Simulation summary

Q: What does Boltzmann equation in r2SCAN give for Y₂OS₂ (space group P2₁/c, monoclinic)?
A: The fractional contribution of intermode tunnelling to κph at T = 300 K from the phonon Boltzmann equation in r2SCAN is 7.90 %, the ratio of κL in the most conductive direction to that in the least conductive at 300 K (Boltzmann transport, r²SCAN) is 1.36, the r2SCAN BTE phonon thermal conductivity κph in the direction of poorest heat conduction at 300 K is 3.35 W m-1 K-1, the r2SCAN average phonon linewidth-to-frequency ratio at 300 K is 1.4 % and the average lattice thermal conductivity at 300 K from the Boltzmann transport equation with r2SCAN is 3.94 W m-1 K-1.

Q: What does r²SCAN give for a (112̄0)-oriented surface of Sr₃Sc(BO₃)₃ (space group R3̄, rhombohedral)?
A: The ionization potential (IP) is 3.92 eV.

Task: estimate the HSEsol result for Na₂CdSnS₄ (space group I4̄, tetragonal).
Answer: static εr 7.0

Q: What does r²SCAN give for a (131)-oriented surface of Nb₅Ga (space group Cmmm, orthorhombic)?
A: The E_vac − EF is 4.49 eV.